{"compound": "orthorhombic IrYLu2", "space_group": "Pnma", "method": "r²SCAN", "QTAIM atomic charge q(Ir) [e]": -3.13}
{"compound": "monoclinic Ir2Y5", "space_group": "C2/c", "method": "r²SCAN", "QTAIM atomic charge q(Ir) [e]": -3.18}
{"compound": "monoclinic IrScY2", "space_group": "P2_1/c", "method": "r²SCAN", "QTAIM atomic charge q(Ir) [e]": -3.26}
{"compound": "YIr2In7", "space_group": "I4/mmm", "method": "r²SCAN", "QTAIM atomic charge q(Ir) [e]": -1.37}